First-principles data

Ru(0001)-(2×2)-O (0.25 ML, hcp sites), reaction MoO2Cl2 → MoOCl2* + O*, 1.01 nm² cell / r2SCAN+rVV10 (remark: not checked against measurements) / E(adsorbed products) − E(separated reactants): -1.99 eV
Langmuir–Hinshelwood step N(CH$_3$)$_2$* + H$_2$O* → HN(CH$_3$)$_2$* + OH* on Mo(111) / RPBE//rev-vdW-DF2 (remark: not checked against measurements) / Δ$_r$E for separately adsorbed species: -0.68 eV